Computed values

When Ag_In (site 1 of 4) in CaY₂In₉ (No. 123) (1 out of 18) is calculated with HSE06, the ΔE_sub is 0.09 eV.
When Te_Mo in rocksaline MgMoN₂ (1 out of 8) is calculated with HSE06 (remark: doubtful: it includes the strain energy of another functional's geometry), the ΔE_sub is 8.79 eV.
When Hf_Nb (site 2 of 2) in Ta₂Nb₂TiC₅ (No. 160) (1 out of 8) is calculated with r²SCAN, the ΔE_sub is -0.83 eV.
When Sn substituting for Ga (site 4 of 4) in Ga4Al2P3Sb3 (P3m1) (1 in 12) is calculated with r²SCAN (remark: doubtful), the ΔE_sub is 1.02 eV.
When Pb_Al in Ba₂Al (No. 139) (1 out of 9) is calculated with PET-MAD-S 1.6 (machine-learned potential), the ΔE_sub is -1.30 eV.
When As_C in YAlCO (No. 166) (1 out of 8) is calculated with MS0 (remark: doubtful: it includes the strain energy of another functional's geometry), the ΔE_sub is -0.50 eV.
When Ca_Ba (site 1 of 2) in four-layer hexagonal BaRuO₃ (1 out of 8) is calculated with PET-MAD-S 1.6 (machine-learned potential), the ΔE_sub is 0.84 eV.
We ran r²SCAN on Te_As (next to 1 Ga and 3 In) in In₆GaAs₃Sb₄ (No. 1) (1 out of 6) (remark: doubtful) and found that its ΔE_sub is 0.12 eV.